First-principles data

AlB2-type hafnium diboride by PBE -> DOS near E_F (about ±0.4 eV) 0.090 states/eV per atom, isotropically averaged Drude plasma energy 4.708 eV, unscreened plasma energy in the basal plane 4.770 eV, intraband plasma energy for polarisation parallel to the c axis 4.581 eV, direction-averaged ρλ 21.59 10⁻¹⁶ Ω m², ρ_0λ within the basal plane 21.09 10⁻¹⁶ Ω m²